According to DFT-r2SCAN, the (10$\bar{1}$1) surface plane of hexagonal Fe$_6$SiP$_2$ (P$\bar{6}$, no. 174) has a surface formation energy of 1.5 J m-2. According to DFT-r2SCAN, the (10$\bar{1}$0) surface plane of rhombohedral La$_2$CuAlO$_6$ (R32, no. 155) has a surface formation energy of 1.5 J m-2.